Calculated properties

Within r2SCAN+rVV10, an inhibitor layer of imidazole (bound by imidazole → C3H3N2* + ½ H2) on clean Ru(0001) (1.57 nm² supercell, coverage of 0.6 molecules/nm²) (remark: this form may be reached only by further steps) is found to have a mean C–Ru bond distance between adsorbate and surface of 2.44 Å, a mean N–Ru bond distance between adsorbate and surface of 2.13 Å, a mean qB of the largest adsorbed fragment of each molecule of -0.60 e and a difference in cell dipole moment, inhibited minus uninhibited surface (positive if its positive end points outward) of 0.24 e Å.